Computed values

## trigonal ordered Ga0.375Al0.625N [P3m1]
PET-MAD-S 1.6 (machine-learned potential) results
mean κ_lat (T = 300 K): 126.6 W/mK
κ_lat ⊥ c at room temperature: 156.5 W/mK
κL along the c axis at room temperature: 66.82 W/mK
orientation-averaged phonon thermal conductivity at room temperature for isotopically pure material: 132.9 W/mK